## gaseous RuOCl3, name: trichlorooxoruthenium
binary-encounter-Bethe (BEB) theory on Hartree-Fock orbitals with an ωB97M-V threshold results
remark: not checked against measurements; Hartree-Fock's electronic state may differ from DFT's
peak total electron-impact ionization cross section: 13.7 Å²
electron energy at the peak of the ionization cross section: 80 eV

## gaseous GeMe2(NH2), name: amidodimethylgermanium
binary-encounter-Bethe (BEB) theory on Hartree-Fock orbitals with an ωB97M-V threshold results
remark: not checked against measurements
peak total electron-impact ionization cross section: 12.1 Å²
electron energy at the peak of the ionization cross section: 69 eV

## gaseous Hf(NMe2)3, name: tris(dimethylamido)hafnium
binary-encounter-Bethe (BEB) theory on Hartree-Fock orbitals with an ωB97M-V threshold results
remark: not checked against measurements; Hartree-Fock's electronic state may differ from DFT's
peak total electron-impact ionization cross section: 28.1 Å²
electron energy at the peak of the ionization cross section: 74 eV

## gaseous RhCl(PF3), name: chloro(trifluorophosphine)rhodium
binary-encounter-Bethe (BEB) theory on Hartree-Fock orbitals with an ωB97M-V threshold results
remark: not checked against measurements; Hartree-Fock's electronic state may differ from DFT's; a ground state's spin is unsure
peak total electron-impact ionization cross section: 12.9 Å²
electron energy at the peak of the ionization cross section: 90 eV

## gaseous GaFI, name: fluoroiodogallium
binary-encounter-Bethe (BEB) theory on Hartree-Fock orbitals with an ωB97M-V threshold results
remark: not checked against measurements
peak total electron-impact ionization cross section: 8.61 Å²
electron energy at the peak of the ionization cross section: 68 eV

## gaseous TaO2Cl, name: chlorodioxotantalum
binary-encounter-Bethe (BEB) theory on Hartree-Fock orbitals with an ωB97M-V threshold results
remark: not checked against measurements; Hartree-Fock's electronic state may differ from DFT's
peak total electron-impact ionization cross section: 9.56 Å²
electron energy at the peak of the ionization cross section: 85 eV

## gaseous SnF4(AsH3), name: (arsine)tetrafluorotin
binary-encounter-Bethe (BEB) theory on Hartree-Fock orbitals with an ωB97M-V threshold results
remark: not checked against measurements
peak total electron-impact ionization cross section: 10.4 Å²
electron energy at the peak of the ionization cross section: 97 eV

## gaseous Hf(vinyl)(OMe)3, name: trimethoxo(vinyl)hafnium
binary-encounter-Bethe (BEB) theory on Hartree-Fock orbitals with an ωB97M-V threshold results
remark: not checked against measurements; Hartree-Fock's electronic state may differ from DFT's
peak total electron-impact ionization cross section: 21.4 Å²
electron energy at the peak of the ionization cross section: 82 eV

## gaseous ZrMe(OMe), name: methoxo(methyl)zirconium
binary-encounter-Bethe (BEB) theory on Hartree-Fock orbitals with an ωB97M-V threshold results
remark: not checked against measurements; Hartree-Fock's electronic state may differ from DFT's; a ground state's spin is unsure
peak total electron-impact ionization cross section: 12.9 Å²
electron energy at the peak of the ionization cross section: 70 eV

## gaseous SiF3(NHtBu), name: (tert-butylamino)trifluorosilane
binary-encounter-Bethe (BEB) theory on Hartree-Fock orbitals with an ωB97M-V threshold results
remark: not checked against measurements
peak total electron-impact ionization cross section: 16.5 Å²
electron energy at the peak of the ionization cross section: 90 eV

## gaseous BrF4, name: bromine tetrafluoride
binary-encounter-Bethe (BEB) theory on Hartree-Fock orbitals with an ωB97M-V threshold results
remark: not checked against measurements
peak total electron-impact ionization cross section: 6.72 Å²
electron energy at the peak of the ionization cross section: 119 eV

## gaseous FeCl3, name: iron trichloride
binary-encounter-Bethe (BEB) theory on Hartree-Fock orbitals with an ωB97M-V threshold results
remark: not checked against measurements; Hartree-Fock's electronic state may differ from DFT's
peak total electron-impact ionization cross section: 11.4 Å²
electron energy at the peak of the ionization cross section: 74 eV

## gaseous Si(allyl)F3, name: (allyl)trifluorosilane
binary-encounter-Bethe (BEB) theory on Hartree-Fock orbitals with an ωB97M-V threshold results
remark: not checked against measurements
peak total electron-impact ionization cross section: 11.4 Å²
electron energy at the peak of the ionization cross section: 94 eV

## gaseous BCl2(Me-amd), name: dichloro(N,N'-dimethylacetamidinato)borane
binary-encounter-Bethe (BEB) theory on Hartree-Fock orbitals with an ωB97M-V threshold results
remark: not checked against measurements
peak total electron-impact ionization cross section: 21.3 Å²
electron energy at the peak of the ionization cross section: 76 eV

## gaseous Ga(NMe3), name: (trimethylamine)gallium
binary-encounter-Bethe (BEB) theory on Hartree-Fock orbitals with an ωB97M-V threshold results
remark: not checked against measurements
peak total electron-impact ionization cross section: 14.9 Å²
electron energy at the peak of the ionization cross section: 66 eV

## gaseous PhOMe, name: anisole
binary-encounter-Bethe (BEB) theory on Hartree-Fock orbitals with an ωB97M-V threshold results
peak total electron-impact ionization cross section: 16.4 Å²